DFT results

compound; symmetry; theory; B0 [GPa]
LuWO4; P2/c; r2SCAN+U+rVV10; 184
L12 Pt3Mn; No. 221; r2SCAN; 228
Sc2Fe3Co; R-3m; r2SCAN; 128
W2B; No. 87; r2SCAN; 346
wurtz-stannite CdAg2GeS4; -; r2SCAN; 59
Co6LiGe6; No. 191; r2SCAN; 151
CuWTi; No. 129; r2SCAN; 194
Pd2InTe; P21/c; r2SCAN; 84
Al8SiO14; No. 26; r2SCAN; 124
AgYTe2; No. 113; r2SCAN; 45
Ce3Pt3Sb4; I-43d; r2SCAN; 103
Mn3C; No. 62; r2SCAN; 116
Ag3LaS3; No. 148; r2SCAN; 59
Ti3ZrN; No. 221; r2SCAN; 154
Mn2Ba2Sb2O; No. 194; r2SCAN+rVV10; 49
MnP-type RhAs; -; r2SCAN+rVV10; 179